PtCoMn2 [Fm-3m] / DFT (r2SCAN) / largest atomic moment: 3.62 μB / magnetisation: 1.96 T / size of the spin polarisation at Fermi level: 66 % / lead of parallel spins over the best other order: 69 meV per magnetic atom
IrFeMn4 [P4/nmm] / DFT (r2SCAN) / formation energy: -0.19 eV per atom
MgGeB2O6 [C2/c] / DFT (r2SCAN) / density: 4.42 g/cm³ / energy above competing phases: 64 meV/atom / cohesive energy: 5.92 eV/atom
Li4Fe5P6O24 [P-1] / DFT (r2SCAN) / calculated least direct gap: 0.46 eV